At the r2SCAN level, Ca7Y (Fm-3m) shows a shortest Ca–Ca bond length of 3.89 Å and a distance between the nearest calcium and yttrium atoms of 3.89 Å.
According to r2SCAN+rVV10, C6H16Cl4N2Pb (P21/c) has a distance between the nearest nitrogen and hydrogen atoms of 1.03 Å, a distance between the nearest hydrogen and carbon atoms of 1.08 Å, a distance between the nearest hydrogen and chlorine atoms of 2.13 Å and a distance between the nearest lead and chlorine atoms of 2.86 Å.
According to r2SCAN+rVV10, CuAlSe2 (P42/m) has a distance between the nearest copper and selenium atoms of 2.26 Å and a distance between the nearest aluminum and selenium atoms of 2.42 Å.
At the r2SCAN level, Ca2Cd3O5 (C2/m) shows a distance between the nearest cadmium and oxygen atoms of 2.34 Å and a distance between the nearest calcium and oxygen atoms of 2.35 Å.
At the r2SCAN level, Sr2Te3O8 (C2/c) shows a distance between the nearest tellurium and oxygen atoms of 1.85 Å and a distance between the nearest strontium and oxygen atoms of 2.43 Å.
According to r2SCAN, BaMgNiH4 (P213) has a distance between the nearest nickel and hydrogen atoms of 1.58 Å, a distance between the nearest magnesium and hydrogen atoms of 2.19 Å and a distance between the nearest barium and hydrogen atoms of 2.64 Å.
According to r2SCAN+rVV10, K2PuCl6 (P-1) has a distance between the nearest plutonium and chlorine atoms of 2.59 Å and a distance between the nearest potassium and chlorine atoms of 3.14 Å.
At the r2SCAN level, Rh4AgIn5 (P4/mmm) shows a distance between the nearest rhodium and indium atoms of 2.77 Å and a distance between the nearest silver and indium atoms of 2.99 Å.